Computed values

AM05 gives RhPtAl2 (space group Cmmm) an electronic density of states near the Fermi level (within about 0.4 eV) of 0.329 states/eV per atom. DFT (PBEsol) gives Nb-site Pt in Nb2AlC MAX phase (sublattice concentration 1/16) an electronic density of states near the Fermi level (within about 0.4 eV) of 0.388 states/eV per atom. DFT (r2SCAN) predicts that I substituting for Te (site 1 of 3) in Zr5Te6 (space group P-3m1) (1 in 18) has an electronic density of states near the Fermi level (within about 0.4 eV) of 0.576 states/eV per atom. HSE12 gives Nb2RhAl3 (space group P63/mmc) an electronic density of states near the Fermi level (within about 0.4 eV) of 0.426 states/eV per atom.